Calculated properties

| formula | space group | functional | ΔHf [eV per atom] |
|---|---|---|---|
| Cd4Sb2Se | I4/mmm | PBEsol | 0.18 |
| C₁₄H₁₈Br₂At₂N₂ | No. 2 | PBEsol | -0.15 |